At the DFT-LDA level, Al$_2$B$_3$GaP$_6$ in P3m1, trigonal shows an E$_{form}$ of -0.23 eV atom⁻¹.

At the r²SCAN+rVV10 level, a sheet of Sb4Se3S3 (remark: doubtful: it includes the strain energy of another functional's geometry) shows an E$_{form}$ of -0.17 eV atom⁻¹.

At the SevenNet-l3i5 (machine-learned potential) level, Ba$_2$Hf$_3$O$_9$Sr in P4/mmm, tetragonal shows an E$_{form}$ of -3.38 eV atom⁻¹.

According to GGA-PBE, HfO$_6$Pb$_2$Sn in P4mm, tetragonal has an E$_{form}$ of -1.99 eV atom⁻¹.

At the PET-OMat-S (machine-learned potential) level, GePtRuSi in P4mm, tetragonal shows an E$_{form}$ of -0.34 eV atom⁻¹.

According to revPBE, N$_2$TaZr in P$\bar{6}$m2, hexagonal (remark: doubtful: it includes the strain energy of another functional's geometry) has an E$_{form}$ of -1.09 eV atom⁻¹.

At the SCAN level, AlGa$_2$N$_3$ in P3m1, trigonal (P3m1 order with 33% unlike pairs) (remark: doubtful: it includes the strain energy of another functional's geometry) shows an E$_{form}$ of -0.91 eV atom⁻¹.

At the AM05 level, Al$_2$AsP in Cm, monoclinic shows an E$_{form}$ of -0.47 eV atom⁻¹.